DFT results

Compound, Space group, Functional, Remark, K0 [GPa]
Ni9CuAg2, C2/m, DFT-PBEsol, doubtful: it relaxed to a cell whose proportions differ from the given one's by over 8%, 195
MoCu4Al3, P4/mmm, SevenNet-0 (machine-learned potential), -, 143
Sc4MoWN8, F222, MACE-MPA-0+D3(BJ) (machine-learned potential), -, 140
Mn3MoCo4, I4/mmm, DFT-PBEsol, doubtful, 239
CuGePS, R3m, PET-OMAD-S (machine-learned potential), -, 85
Eu2Rh4AsP3, Amm2, DFT-PBEsol, -, 144
MnAl2Pd9, P-3m1, DFT-PBEsol, -, 187
WMoNiAl, F-43m, hybrid DFT (HSE06), -, 226
Al8P4As3Sb, P3m1, DFT-PBEsol, -, 76
HfTaCu, I4mm, DFT-PBEsol, -, 160
Ti3HfCN3, P4/mmm, DFT-PBEsol, -, 282
Ga2AlB2Sb5, R3m, PET-OMAD-S (machine-learned potential), -, 63
NbW5, P-3m1, SevenNet-l3i5 (machine-learned potential), -, 295
BaPtAs2O8, C2/m, DFT-PBEsol, -, 62
AgCu2I4, I-4, PET-OMat-S (machine-learned potential), -, 16
KGaH2, Cmcm, PET-OMAD-S (machine-learned potential), -, 19